DFT results

ordered Sr0.25Ca0.75O (No. 221), (001)-plane biaxial strain: +2% by PBEsol+D3(BJ) -> lowest zone-centre optic mode frequency (negative when imaginary) 138.3 cm^-1, relative permittivity ε_r (electronic contribution, averaged over directions) 3.867, n_∞ (orientational average) 1.966, optical birefringence (extraordinary minus ordinary) 0.007
ordered AuAl0.5Ga0.5S2 (No. 82) by PET-OMat-S (machine-learned potential) -> lowest zone-centre optic mode frequency (negative when imaginary) -33.18 cm^-1